Simulation summary

Compound; Symmetry; Case; Functional; Result
Al4InP4Sb; I-4; -; DFT (PBEsol); "longitudinal speed of sound in a polycrystal 6.107 km/s; transverse speed of sound in a polycrystal 3.385 km/s; elastic Debye temperature 395.5 K"
Y4Te3Se3S; C2; -; DFT (PBEsol); highest zone-centre vibration of the computed cell 272.4 cm⁻¹
Ca3In3S3ICl2; Cm; -; DFT (LDA); "hole mass (harmonic mean over directions) 0.521 m_e; energy of mixing from CaInSCl and CaInSI in the R3m structure 4.780 meV/atom"
LaPd2Ga; R-3m; -; RPA@r²SCAN; formation energy -0.83 eV/atom
LiAlS2; P63/mmc; -; hybrid DFT (HSE06); theoretical smallest direct gap 3.331 eV
MnTaGaC; P-3m1; -; DFT (PBEsol); "transverse speed of sound in a polycrystal 3.290 km/s; elastic Debye temperature 468.3 K"
ordered Mg0.5Zn0.5Zr; P4/mmm; -; hybrid DFT (HSE06); "elastic constant C33 88.94 GPa; elastic constant C44 71.23 GPa; Poisson's ratio (Hill average) 0.364; longitudinal speed of sound in a polycrystal 4.589 km/s; transverse speed of sound in a polycrystal 2.124 km/s; elastic Debye temperature 262.2 K"
K3ClBr2; P-3m1; at 1.5 GPa; DFT (r2SCAN); "lattice constant a 4.486 Å; lattice constant c 10.99 Å; density 2.710 g/cm³; mean distance to the nearest neighbour 3.155 Å; shortest distance from Cl to its first shell of neighbours 3.102 Å; longest distance from Cl to its first shell of neighbours 3.102 Å"